Task: estimate the SCAN+rVV10 result for Ir₂Ni₄Al₂C (space group P4/mmm).
Answer: D(E) averaged from about 0.2 eV below to about 0.2 eV above EF 0.232 states/eV per atom

Task: estimate the PBEsol result for ZrPtAl (space group P-62m).
Answer: formation energy -1.06 eV per atom

Q: What does HSEsol+SOC give for Sn₈Bi₂AsP₃ (space group Pm)?
A: The D(E) averaged from about 0.4 eV below to about 0.4 eV above EF is 0.309 states/eV per atom.

Q: What does HSE06 give for Ba₄Ga (space group I4/m) (remark: without LO-TO splitting)?
A: The highest Γ-point phonon frequency is 103 cm^-1.

Task: estimate the PBEsol result for Mn₂CoInN (space group P4/mmm) ((001) in-plane biaxial strain of -1%).
Answer: D(E) averaged from about 0.2 eV below to about 0.2 eV above EF 0.877 states/eV per atom, spin polarization near the Fermi level -19.89 %, max. atomic spin moment ms 1.548 μ_B, strain energy 3.276 meV atom⁻¹ and average of the two in-plane principal stresses (tension taken as positive) -4.765 GPa

Q: What does r2SCAN give for VMoN₂ (space group P-6m2)?
A: The density ρ is 7.803 g/cm³, the average nearest-neighbor distance ⟨dNN⟩ is 2.103 Å, the unit cell dimension a is 2.808 Å, the c-axis lattice parameter is 5.450 Å and the average V-site bond length (6 nearest neighbors) is 2.087 Å.

Task: estimate the rVV10 result for C₄H₄As₈ (space group P2₁/c) (at 6 GPa).
Answer: computed band-gap energy 0.00 eV

Task: estimate the rMS-RPBEl result for HfZrZn₂Ga₄ (space group I4/mmm).
Answer: D(E) averaged from about 0.2 eV below to about 0.2 eV above EF 0.264 states/eV per atom